Simulation summary

r2SCAN+rVV10 with HSE06 band edges predicts that the tetragonal PbClF(001)/rhombohedral LiCoO2(10-14) heterointerface (remark: this method missed its lab check) has a CBO (PbClF − LiCoO2) of -1.87 eV.
r²SCAN predicts that La4Mg5 in I4/mmm has a La-site V_zz of -1.84 ×10²¹ V/m², a η of the EFG at La of 0.73, a La quadrupolar coupling magnitude of 9.18 MHz and a highest pure quadrupole resonance frequency of lanthanum of 1.86 MHz.
r2SCAN + SOC gives electrons as charge carriers in GaAl4P5 in Imm2 a (PF/τ)_max (900 K, abs(S) ≥ 100 μV/K) of 48 ×10¹⁰ W/(m K² s).
r2SCAN + SOC gives VMnRuGa in P4mm a magnetocrystalline anisotropy K of -0.15 MJ/m³ and a MAE of -0.025 meV per magnetic atom.